First-principles data

compound & case & method & remark & net atomic charge of Co from Bader analysis, defect charge state +2 [e] & net atomic charge of Co from Bader analysis, defect charge state +1 [e] \\
\hline
cubic strontium titanate & substitutional Co impurity at the Sr site & r2SCAN & this charge state isn't settled & 1.62 & 1.43 \\